Calculated properties

crystal; space group; method; remark; result
orthorhombic CsCuO(100)/tetragonal NaMgAs(001) stack; -; r²SCAN+rVV10 with HSE06 band edges; -; "hole barrier from CsCuO into NaMgAs -0.748 eV; electron barrier from NaMgAs into CsCuO -0.317 eV"
tetragonal CuAlS₂(101) on top of rhombohedral BaSiF₆(11-20); -; r²SCAN+rVV10; -; "interface separation energy 0.332 J/m²; shortest film–substrate distance 1.82 Å; dipole-induced potential shift at the interface 1.44 eV"
SrCa₂O₃ (strontium calcium oxide); P-3m1, no. 164; HSE06 hybrid DFT; -; "computed direct band gap 5.31 eV; computed band gap in the presence of spin-orbit coupling 4.99 eV"
P-4m2 AlInAs2(100) [zincblende (110)] on C2/m Ga2O3(100), fit 2; -; r²SCAN+rVV10 with HSE06 band edges; -; "hole barrier from AlInAs₂ into Ga₂O₃ 3.31 eV; electron barrier from Ga₂O₃ into AlInAs₂ 0.540 eV"
Im-3m W(110) on Cc Cu2SiSe3(010), fit 2; -; r²SCAN+rVV10; this method failed a lab check: work of separation; interface separation energy 2.84 J/m²
Zr₅Si₃/SiGe(110); -; r2SCAN meta-GGA; -; interface energy E_int 0.810 J/m²
cubic ZnS(110) on top of tetragonal Rb₂HgO₂(001), lattice match 2; -; r²SCAN+rVV10; -; "interface separation energy 0.170 J/m²; shortest film–substrate distance 3.35 Å; dipole-induced potential shift at the interface 0.451 eV"
rhombohedral RbDyO₂(0001) on top of tetragonal AgInS₂(103), lattice match 3; -; r²SCAN+rVV10; -; "interface separation energy 0.357 J/m²; shortest film–substrate distance 3.29 Å; dipole-induced potential shift at the interface -3.82 eV"